Simulation summary

| compound | symmetry | method | remark | atomic volume [Å³/atom] |
|---|---|---|---|---|
| Al1 Ga1 Sb2 | Cm | AM05 | doubtful: it relaxed to a cell whose proportions differ from the given one's by over 8% | 22.9 |